How well do first-principles methods describe Y2Ir3Si5 (Ibam)?

Band gap. In the lab it is 0 eV (a metal, no gap). Calculations give 0.00 eV with r²SCAN, 0.00 eV with GGA-PBE, 0.00 eV with GGA-PBEsol and 0.00 eV with LDA.